First-principles data

Calculations on substitutional phosphorus on the sulfur site (next to 1 Zn) in yttrium magnesium zinc sulfide (Y4MgZnS8) (space group F-43m, no. 216) (12.5% P doping) with r2SCAN yield a cell length a of 11.09 Å, an average distance from the dopant atom to the nearest neighboring atom of 2.346 Å and a per-atom volume change ΔV/V_0 of 0.891 %. With r2SCAN, we obtain for substitutional nitrogen on the oxygen site (site 2 of 5) in tungsten rhenium oxide (W3ReO12) (space group P4/mmm, no. 123) (sublattice concentration 1/24) a cell length a of 7.603 Å, a cell parameter along the c axis of 3.804 Å, an average distance from the impurity site to the 2 nearest atoms of 1.869 Å and a per-atom volume change ΔV/V_0 of 0.388 %. Calculations on Ga substituting for Si in LuScSi2O7 (space group C2) (1 in 8) with PBEsol yield a cell length a of 6.606 Å, a b of 8.680 Å, a cell parameter along the c axis of 4.745 Å, an average distance from the impurity site to the 4 nearest atoms of 1.822 Å and a per-atom volume change ΔV/V_0 of 1.395 %. With PBE+D3(BJ), we obtain for MnBiInTe4 (space group R3m) a cell length a of 4.195 Å, a cell parameter along the c axis of 40.17 Å, a mass density of 7.234 g/cm3, a mean nearest-neighbor separation of 2.910 Å and an average layer-to-layer distance of 13.39 Å.